formula & space group & method & result \\
\hline
CoNbSi & #216 & HSE06 & volume 14.3 Å³/atom \\
PdIn & Pm-3m & WC & density of states within about 0.4 eV of the Fermi level 0.377 states/eV per atom \\